Task: estimate the RPBE result for magnesium on the Sc sublattice at the Σ5 (210)[001] symmetric tilt grain boundary in L1₂-ordered Al3Sc (0.89 at/nm² of solute) (remark: not checked against measurements).
Answer: E_seg at the most stable site vs. the same site type in bulk Al3Sc (negative if bound) -0.46 eV